Calculated properties

compound & symmetry & case & method & remark & result \\
\hline
FeSi2 & - & (110) surface slab, ~8 Å thick, outermost Fe replaced by Co & r2SCAN meta-GGA & - & E_vac − EF 4.9 eV \\
tetragonal SrHfO3 & I4/mcm & K substituting for Sr, 1 in 6 & r2SCAN meta-GGA & - & net μ_spin per cell 1 μ_B; maximum atom-resolved spin moment 0.081 μ_B \\
tetragonal Ag4La3Mg & P4/mmm, #123 & Mg_La^0 center (12-fold site), 32-atom simulation cell, with respect to the elemental phases & SevenNet-l3i5 (machine-learned potential) & doubtful: the cell's symmetry or starting geometry may have kept it from a lower structure & formation enthalpy 0.1 eV \\
ε-Ti2N & P42/mnm & O substituting for N, 1 in 8 & DFT-LDA & - & DOS near EF (about ±0.4 eV) 0.530 states/eV per atom \\
rhombohedral ZnCuPdCa & R3m, #160 & Sr_Ca center, site fraction 1/8 & HSE06 hybrid DFT & - & DOS near EF (about ±0.4 eV) 0.342 states/eV per atom \\
monoclinic PtRh2Y & C2/m, #12 & V_Pt^0 center (site 2 of 2), 36-atom simulation cell, with respect to the elemental phases & GGA-PBEsol & - & formation enthalpy 2.1 eV \\
PbSn3Te4 & Cmmm & neutral Te-on-Sn antisite (site 2 of 2), 32-atom cell & HSE06 hybrid DFT & - & calculated highest occupied to lowest unoccupied eigenvalue gap 0.000 eV \\
monoclinic Al3In2ScN6 & Cm, #8 & Cd_Al center (site 2 of 3), site fraction 1/9 & r2SCAN meta-GGA & - & a 12.31 Å; cell length b 3.331 Å; unit-cell parameter c 7.859 Å; avg. dopant–NN distance (4 neighbors) 2.215 Å; relative variation of the volume per atom 2.695 % \\